Compound  Space group  Case  Theory  Remark  Result
the reaction CH3C(O)CHCHCHCH* + O* → CH3C(O)CHCHCHC* + OH* on Ru(0001)  -  -  optB88-vdW//rev-vdW-DF2  the same calculation in rev-vdW-DF2 missed its lab check; close to its periodic image, so may depend on the cell's size  transition-state energy relative to the separately adsorbed reactants 1.46 eV
TiSi2  #70  H atoms randomly occupying interstitial sites, defect-to-lattice-site ratio 11.9:100  DFT (PBEsol)  -  crystal density 4.10 g/cm^3; ΔV/V0 vs. the defect-free crystal with equal site count (uncertainty ≥ 0.5 percentage points) 2.3 %
symmetric [010] tilt grain boundary on the (103) plane in beta-tin  -  -  RPBE  the same calculation in r2SCAN missed its lab check; may depend on the cell's size; sensitive to the k-points  GB energy 0.156 J/m2
a-SiO2 with 4.1 OH/nm²  -  reaction O-H* + O-Zr(NMe2)3* → (O)2Zr(NMe2)2* + HNMe2 (later ligand exchange; following O-H* + Zr(NMe2)4 → O-Zr(NMe2)3* + HNMe2; the grafted Zr is bonded to one O of the surface), 1.45 nm² surface cell  r2SCAN+rVV10  not checked against measurements; may be largely strain; one patch of a glass that a learned potential made; other bonds change too  energy of reaction to the separated products -1.07 eV; surface reaction energy excluding product desorption -1.77 eV; energy needed to release the adsorbed product into the gas phase 0.70 eV